r2SCAN gives Ge32AsSe31 (space group Pm-3m) a calculated band gap of 0.00 eV.